Computed values

| formula | space group | system | theory | remark | result |
|---|---|---|---|---|---|
| Ca6Ag16N | Im-3m | - | TASK | - | D(E) averaged from about 0.4 eV below to about 0.4 eV above E_F 0.320 states/eV per atom |
| intermetallic Zr4GaAl | P4/mcc, no. 124 | neutral Zr-on-Al antisite defect, cell size N_atoms = 24 | GGA-PBEsol | - | D(E) averaged from about 0.4 eV below to about 0.4 eV above E_F 1.001 states/eV per atom |
| nickel boride Ni2B | I4/mcm, no. 140 | Ni-site Mn, 1 out of 16 | GGA-PBEsol | - | D(E) averaged from about 0.4 eV below to about 0.4 eV above E_F 0.662 states/eV per atom; spin polarization P close to the Fermi level -3.59 %; total magnetization of the cell 2.917 μB; largest atomic spin magnetic moment 2.154 μB |
| intermetallic Co10Ni3Pt3 | Imm2, no. 44 | - | r²SCAN | - | D(E) averaged from about 0.4 eV below to about 0.4 eV above E_F 0.876 states/eV per atom; spin polarization P close to the Fermi level -68.41 %; largest atomic spin magnetic moment 2.030 μB; mixing energy relative to Co5Pt3 and Co5Ni3 in the Cmmm structure 3.930 meV atom⁻¹ |
| intermetallic SrZn3Ga | I4mm, no. 107 | - | r²SCAN | - | D(E) averaged from about 0.4 eV below to about 0.4 eV above E_F 0.411 states/eV per atom |
| intermetallic La2Ag3CuAl4 | C222, no. 21 | La-site Ba, 1 out of 6 | r²SCAN | - | D(E) averaged from about 0.4 eV below to about 0.4 eV above E_F 0.566 states/eV per atom |
| Ti3VC2P2 | P3m1, no. 156 | neutral C monovacancy (next to 6 Ti), cell size N_atoms = 32 | GGA-PBEsol | - | D(E) averaged from about 0.4 eV below to about 0.4 eV above E_F 0.469 states/eV per atom |
| VHf2Se2S4 | C2/m | - | rVV10 | - | D(E) averaged from about 0.4 eV below to about 0.4 eV above E_F 0.452 states/eV per atom; spin polarization P close to the Fermi level 79.87 %; largest atomic spin magnetic moment 1.148 μB; mixing energy relative to VHf2Se6 and VHf2S6 in the P-31m structure 1.522 meV atom⁻¹ |
| titanium zirconium molybdenum telluride Ti2ZrMoTe8 | - | neutral Ti monovacancy in a sheet, cell size N_atoms = 24 | GGA-PBEsol | not the ground state | D(E) averaged from about 0.4 eV below to about 0.4 eV above E_F 0.653 states/eV per atom; largest atomic spin magnetic moment 0.000 μB |
| hafnium titanium carbide Hf3Ti2C5 | C2/m, no. 12 | Ti-site Ta, 1 out of 6 | optB86b-vdW | - | D(E) averaged from about 0.4 eV below to about 0.4 eV above E_F 0.167 states/eV per atom |
| intermetallic Ba4Ca5 | I4/mmm, no. 139 | - | r²SCAN+D4 | - | D(E) averaged from about 0.4 eV below to about 0.4 eV above E_F 1.445 states/eV per atom |
| calcium magnesium platinum phosphide Ca2MgPt7P3 | I-4m2, no. 119 | neutral Pt monovacancy (site 2 of 4), cell size N_atoms = 26 | HISS | - | D(E) averaged from about 0.4 eV below to about 0.4 eV above E_F 0.240 states/eV per atom |
| strontium tungsten silver oxide Sr2WAgO6 | C2/m, no. 12 | Sr-site Ca, 1 out of 6 | r²SCAN | - | D(E) averaged from about 0.4 eV below to about 0.4 eV above E_F 0.223 states/eV per atom |
| ScPdIn5 | P4/mmm | Ta substituting for Sc, 1 in 4 | HSE | - | D(E) averaged from about 0.4 eV below to about 0.4 eV above E_F 0.355 states/eV per atom |
| W2MoReS8 | Imm2 | neutral Re-on-W antisite, 24-atom cell | HISS | doubtful: the cells may differ in a second way, such as a distortion that only some of them made, so their differences needn't come from the stated change | D(E) averaged from about 0.4 eV below to about 0.4 eV above E_F 0.225 states/eV per atom |
| nickel gallium silicide Ni5Ga2Si | I4/mmm, no. 139 | neutral Si-on-Ni antisite defect (next to 8 Ni and 4 Si), cell size N_atoms = 32 | HSE | - | D(E) averaged from about 0.4 eV below to about 0.4 eV above E_F 0.367 states/eV per atom |